DFT results

We ran HISS on the Si vacancy near the interface of a SiO$_2$ layer on 4H-SiC(11$\bar{2}$0) (d = 0.7 Å into 4H-SiC (interface 1), bonds to 3 C + 1 O) (remark: one site in one model; one charge is only metastable; not converged with the cell's size; the same calculation in HSE06 missed its lab check) and found that its transition level above valence band of 4H-SiC (-3/-4) is 4.81 eV.

We ran RPBE//r2SCAN+rVV10 on the reaction GeH4(g) + NH2* → NH(GeH3)* + H2(g) (exchange with a surface group; the two bonds swap partners) at a surface Ga atom on H-precovered GaN(0001), reaction site excepted (H coverage of 3/4 monolayer, adjacent Ga-H group, surface supercell of 1.05 nm²) (remark: not checked against measurements; the surface rearranged as it relaxed) and found that its activation barrier (from an intermediate) is 1.30 eV, its transition-state energy (relative to the separated reactants) is 0.79 eV and its reverse barrier (from an intermediate) is 0.90 eV.

We ran r2SCAN with a full core hole on an O atom (neighbours Ga at 1.93 Å (which has 4 O), In at 2.08 Å (5 O), In at 2.23 Å (6 O); 1.95 Å from the defect) at an O vacancy (charge +2; the missing O was bonded to 3 In and 1 Zn; nearest metals In at 2.1 Å, In at 2.4 Å, In at 2.7 Å, Zn at 2.8 Å and Zn at 3.4 Å) in non-crystalline In–Ga–Zn oxide with [In]:[Ga]:[Zn] = 2:1:3 (smeared by 1 eV, energy axis anchored to the peak position measured for ZnO) (remark: such values missed their lab check; a learned potential made the glass; includes a lasting rearrangement of the glass) and found that its onset of the O K-edge absorption (where the cross-section reaches 0.25 Mb) is 531.18 eV, its centroid of the O K-edge absorption (over 528 to 548 eV) is 538.45 eV, its peak energy of the O K-edge absorption (1st of 4 peaks) is 533.1 eV, its peak energy of the O K-edge absorption (2nd of 4 peaks) is 538.4 eV, its peak energy of the O K-edge absorption (3rd of 4 peaks) is 542.8 eV and its peak energy of the O K-edge absorption (4th of 4 peaks) is 545.8 eV.

When Ti(N(CH3)2) adsorbed on Al-terminated Al3Ti(110) precovered with 8.6 C per nm² (slab cell with a surface area of 1.4 nm²) is calculated with rev-vdW-DF2 (remark: this method missed its lab check on clean surfaces; the surface itself rearranges; the layer rearranges into a lower form than its reference; the program warned about an electronic state; the layer has a lower arrangement that the search missed; may include a further rebuilding of the surface), the change in adsorption energy from the clean surface (positive if weaker) is -2.02 eV.